Task: estimate the rev-vdW-DF2 result for F_Te in free-standing monolayer 2H-MoTe₂ (remark: such values missed their lab check).
Answer: (+/0) donor level above the valence band 0.59 eV, (+/0) donor level below the conduction band 0.52 eV and ε(+1/0) − E_vac -4.49 eV

Task: estimate the DD-RSH-CAM result for Ti on Cd's site in wurtzite CdSe [P63mc].
Answer: nearest-neighbour distance d_NN of Ti (neighbour: Se), charge +2 2.40 Å, Ti off-site displacement, q = +2 0.01 Å, nearest-neighbour distance d_NN of Ti (neighbour: Se), charge +1 2.52 Å, Ti off-site displacement, q = +1 0.01 Å, nearest-neighbour distance d_NN of Ti (neighbour: Se), charge 0 2.62 Å and Ti off-site displacement, q = 0 0.02 Å

Q: What does rev-vdW-DF2 give for the reaction Ni(CH2CCH2)(Cp)* → Ni(Cp)* + CH2CCH2* on Si-terminated NiSi2(111) (remark: this method missed its lab check; the barrier may be far too high, as the path may not begin at the reactant's lowest pose)?
A: The forward barrier E_a,fwd, referenced to the adsorbed reactant is 0.58 eV.

Q: What does scalar-relativistic ωB97M-V give for a neutral B atom interacting with a second neutral B atom in vacuum (lowest electronic state found, head-on collision, by centre-of-mass energy) (remark: not checked against measurements)?
A: The apsis of the collision at 1000 eV is 0.1622 Å and the apsis of the collision at 3000 eV is 0.0777 Å.

Q: What does HSE06 (relaxed in HSE06) give for O_i in amorphous In₂O₃ (at a site where it rests at charge 0 as a peroxide ion, with O bonded to In at 2.22 Å, In at 2.28 Å, In at 2.34 Å, and O bonded to In at 2.15 Å, In at 2.51 Å, Fermi level at the conduction band minimum, against ½O2) (remark: a learned potential made the glass; not checked against measurements, and a related check on crystals missed; one site in one model)?
A: The formation energy of the defect in the 0 charge state is 0.48 eV, the formation energy of the defect in the -1 charge state is 0.27 eV and the formation energy of the defect in the -2 charge state is -0.43 eV.

Task: estimate the PBEsol on rescaled r2SCAN geometries result for O trapped at a vacancy in W [Im-3m] (vacancies in equilibrium, under 1 bar of O2, if no compound forms) (remark: not checked against measurements).
Answer: common logarithm of the equilibrium O-to-host atom ratio in solid solution at 100 °C -16.2, common logarithm of the equilibrium O-to-host atom ratio in solid solution at 400 °C -10.6 and common logarithm of the equilibrium O-to-host atom ratio in solid solution at 800 °C -8.0

Q: What does rev-vdW-DF2 give for the reaction 5/13 Al3Ta(s) + AlH(CH3)2(g) → 7/13 Al4C3(s) + 5/13 TaC(s) + 7/2 H2(g) (remark: this method missed its lab check, putting depositions too far uphill)?
A: The electronic contribution to the reaction energy is -0.51 eV, the thermodynamic driving force as ΔG of reaction at 200 °C, each gas at 1 bar is -1.95 eV, the thermodynamic driving force as ΔG of reaction at 300 °C, each gas at 1 bar is -2.14 eV and the thermodynamic driving force as ΔG of reaction at 400 °C, each gas at 1 bar is -2.34 eV.

Task: estimate the HSE06-D3(BJ)//r2SCAN+rVV10 result for the reaction Ru(CO)3(tmm·H)* + H2 → RuH(CO)3(tmm·H)* + H* (with that H on an atom that held the fragment) on a-SiO₂ (4.1 OH/nm²) after the reaction O-H* + Ru(tmm)(CO)₃ → O-Ru(CO)₃(tmm·H)* (1.45 nm² cell) (remark: not checked against measurements; one patch of a glass that a learned potential made; the slab has a lower form).
Answer: activation barrier relative to the adsorbed state 1.26 eV and apparent activation energy relative to the separated reactants 1.15 eV